DFT results

RPBE//r2SCAN+rVV10 predicts that the etch step (*N)2(*NH)Si(NH2) + H2O(g) → (*N)2(*NH)Si(OH) + NH3(g) (H2O replacing NH2) on amorphous Si3N4 with 4.3 NH2 and 4.3 NH per nm² (at the Si that starts bonded to N at 1.71, N at 1.71, N at 1.81 and N at 1.85 Å, whose 1.71 Å bond breaks, 1.16 nm² cell) (remark: r2SCAN+rVV10 missed its lab check on barriers; its edge-sharing tetrahedra may be unusually reactive; one patch of a glass that a learned potential made; one site of one small amorphous model; other bonds change too; the surface is metastable, as it has a lower form) has a forward barrier from the adsorbed state of 1.49 eV, a ΔE‡ measured from the separated reactants of 1.35 eV and an E<sub>a</sub>,rev (from an intermediate) of 2.48 eV.
RPBE//r2SCAN+rVV10 gives the reaction Si2H6(g) → SiH3* + SiH3* (dissociative adsorption; SiH3 goes to the Ge adatom and SiH3 to the Ge rest atom) at an adatom and the nearest rest atom (bare Ge and bare Ge) on clean Ge(111)-(2×2) with adatoms (in-plane supercell area 1.66 nm²) (remark: r2SCAN+rVV10 missed its lab check on barriers) an E<sub>a</sub> (relative to the adsorbed state) of 0.90 eV, an apparent barrier referenced to separated reactants of 1.11 eV, an E<sub>a</sub>,rev of 1.64 eV and an overall barrier height, largest energy difference between any state and a later, higher one of 1.11 eV.
RPBE//r2SCAN+rVV10 gives the etch step (*Si)2(*SiH)Si(NH2) + HF(g) + H2O(g) → (*Si)2(*SiH)SiF + H2O(g) + NH3(g) (HF replacing NH2, with H2O as the proton's relay) on NH<sub>2</sub>/H-terminated Si(100)-(2×1) (one of each per dimer, all NH<sub>2</sub> on one side of the row) (A<sub>cell</sub> = 1.18 nm²) (remark: r2SCAN+rVV10 missed its lab check on barriers) a forward barrier from the adsorbed state of 0.46 eV, a ΔE‡ measured from the separated reactants of -0.13 eV, an E<sub>a</sub>,rev (from adsorbed products) of 0.90 eV and a max(E<sub>later</sub> − E<sub>earlier</sub>) over all pairs of states on the reaction pathway, desorption included of 0.46 eV.
rev-vdW-DF2//r2SCAN+rVV10 gives the reaction H(g) + Cl* → HCl(g) (abstraction by a radical) at a surface C atom on otherwise H-covered (000-1) surface of 4H-SiC (H adsorbed on a neighbouring C atom, 0.98 nm² slab cell) (remark: r2SCAN+rVV10 missed its lab check on barriers) an E<sub>a</sub> (relative to the adsorbed state) of 0.01 eV, an apparent barrier referenced to separated reactants of -0.04 eV, an E<sub>a</sub>,rev (from adsorbed products) of 1.06 eV and a max(E<sub>j</sub> − E<sub>i</sub>) over all states i and later states j of the reaction path, including the desorbed state of 0.19 eV.
rev-vdW-DF2//r2SCAN+rVV10 predicts that the etch step (*O)3Si(OH) + HCOOH(g) → (*O)2Si(OCHO)(OH) + *OH (HCOOH breaking the Si-O back bond) on SiO<sub>2</sub> (amorphous, OH surface density 4.1/nm²) (Si center with Si-O distances of 1.59, 1.62, 1.64 and 1.65 Å before reaction, 1.62 Å bond cleaved, 1.45 nm² simulation cell) (remark: r2SCAN+rVV10 missed its lab check on barriers; one patch of a glass that a learned potential made; one site of one small amorphous model; the saddle may be that of another motion; the surface is metastable, as it has a lower form) has a forward barrier from the adsorbed state of 1.41 eV, a ΔE‡ measured from the separated reactants of 0.54 eV and an E<sub>a</sub>,rev of 0.11 eV.
RPBE//r2SCAN+rVV10 gives the reaction BH2* → BH* + H* (decomposition of an adsorbed fragment; the group's H moves to a surface Si atom that is three or more bonds from its site, and its B atom bonds to a surface Si atom that is two bonds from its site) at the two atoms of one dimer (Si-BH2 and Si-H) on otherwise clean silicon (001) surface with 2×1 periodicity and a single germanium atom immediately below the reaction site (in-plane supercell area 2.36 nm²) (remark: r2SCAN+rVV10 missed its lab check on barriers; a spin crossing wasn't calculated; a structure isn't fully relaxed; the path was followed in a higher electronic state; the surface rearranged as it relaxed) an activation energy of 1.91 eV and an E<sub>a</sub>,rev of 2.19 eV.
rev-vdW-DF2//r2SCAN+rVV10 predicts that the etch step *HfCl2 + HCl(g) → *HfCl2-Cl + H (on 1 O) (HCl splitting its H-Cl bond) on chlorinated monoclinic HfO<sub>2</sub> (-111) slab, with terminal Cl at 2.3 per nm² and bridging Cl at 6.9 per nm² (at a site where one Hf atom starts bonded to O at 1.98, O at 2.03, O at 2.06, O at 2.17, O at 2.31, Cl at 2.42, Cl at 2.73 Å, 1.31 nm² cell) (remark: not checked against measurements; includes the strain of a crowded layer) has an activation energy E<sub>a</sub>, referenced to the adsorbed state of 2.20 eV, an energy of the TS referenced to the separated reactants of 1.94 eV, a reverse reaction barrier of 0.09 eV and a maximum energy climb along the reaction path, from any state to a later one of 2.20 eV.
RPBE//r2SCAN+rVV10 gives the ligand transfer F* + Si(CH3)4 → CH3* + SiF(CH3)3, which hands CH3 to a top Al atom (originally bonded to 5 F) on (11-20) facet of α-AlF<sub>3</sub> (1.39 nm² slab cell) (remark: r2SCAN+rVV10 missed its lab check on barriers) an activation energy E<sub>a</sub>, referenced to the adsorbed state of 1.47 eV, an energy of the TS referenced to the separated reactants of 1.64 eV, a reverse activation barrier relative to the adsorbed products of 1.16 eV and a largest cumulative energy rise from any state to a later one on the reaction and desorption pathway of 1.64 eV.
HSE06-D3(BJ)//r2SCAN+rVV10 gives the etch step *Al + *NH2 + HF(g) + NH3(g) → *Al-F + NH3(g) + NH3(g) (HF turning NH2 into NH3, with NH3 as the proton's relay) on slab of AlN(0001) with NH<sub>3</sub> on one quarter of the topmost Al atoms and NH<sub>2</sub> on all the others (A<sub>cell</sub> = 1.00 nm²) (remark: not checked against measurements; the polar slab has an unscreened field) a forward barrier from the adsorbed state of 1.49 eV, a ΔE‡ measured from the separated reactants of 0.44 eV and an E<sub>a</sub>,rev (from an intermediate) of 0.41 eV.
r2SCAN+rVV10 gives the reaction Et2S → C2H5S* + C2H5* (Et2S = diethyl sulfide) on clean W(110) surface (in-plane cell area 1.13 nm²) (remark: this method missed its lab check on barriers) an activation energy E<sub>a</sub> referenced to the adsorbed state of 0.78 eV and a transition-state energy referenced to the reactants at infinite separation of -1.71 eV.
optB88-vdW//r2SCAN+rVV10 gives the reaction O-H* + MoO2(acac)2 → O-MoO(OH)(acac)2* (MoO2(acac)2 = bis(acetylacetonato)dioxomolybdenum) on OH-terminated a-WO<sub>3</sub> (4.1 OH/nm²) as a model for tungsten native oxide (in-plane cell area 1.46 nm²) (remark: r2SCAN+rVV10 missed its lab check on barriers; a lower path may exist; one patch of a glass that a learned potential made) an activation energy E<sub>a</sub> referenced to the adsorbed state of 0.79 eV and a transition-state energy referenced to the reactants at infinite separation of -0.88 eV.
RPBE//r2SCAN+rVV10 predicts that the reaction Ta(NMe2)5 → TaC8H24N4* + C2H6N* (Ta(NMe2)5 = pentakis(dimethylamido)tantalum) on bare Mo(110) (1.12 nm² cell) (remark: r2SCAN+rVV10 missed its lab check on barriers; the adsorbed molecule has a nearly broken bond; the saddle may be that of another motion) has an activation energy E<sub>a</sub> referenced to the adsorbed state of 0.28 eV.